First-principles data

ordered Cd₀.₅Zn₀.₅Cl₂ (I4̄) by PET-MAD-S 1.6 (machine-learned potential) → single-crystal elastic constant C44 7.46 GPa